Simulation summary

## 2H-WTe2
a photovoltaic cell's simulation (drift-diffusion, with HSE06's gap and AMSET on r2SCAN's bands) results
power conversion efficiency under 520 nm laser illumination: 20.2 %
fill factor (FF) under a 520 nm laser: 77 %
zero-bias spectral responsivity (SR) at a laser wavelength of 520 nm: 419 mA/W
PV cell open circuit voltage under laser light (λ = 520 nm): 0.63 V

## half-Heusler RhScTe
a photovoltaic cell's simulation (drift-diffusion, with HSE06's gap and AMSET on r2SCAN's bands) results
power conversion efficiency under 520 nm laser illumination: 18.4 %
fill factor (FF) under a 520 nm laser: 76 %
zero-bias spectral responsivity (SR) at a laser wavelength of 520 nm: 418 mA/W
PV cell open circuit voltage under laser light (λ = 520 nm): 0.58 V

## Si2BP [I-42d]
a photovoltaic cell's simulation (drift-diffusion, with HSE06's gap and AMSET on r2SCAN's bands) results
power conversion efficiency under 520 nm laser illumination: 3.82 %
fill factor (FF) under a 520 nm laser: 58 %
zero-bias spectral responsivity (SR) at a laser wavelength of 520 nm: 202 mA/W
PV cell open circuit voltage under laser light (λ = 520 nm): 0.33 V

## AlGeTe [R-3m]
a photovoltaic cell's simulation (drift-diffusion, with HSE06's gap and AMSET on r2SCAN's bands) results
power conversion efficiency under 520 nm laser illumination: 27.8 %
fill factor (FF) under a 520 nm laser: 81 %
zero-bias spectral responsivity (SR) at a laser wavelength of 520 nm: 415 mA/W
PV cell open circuit voltage under laser light (λ = 520 nm): 0.83 V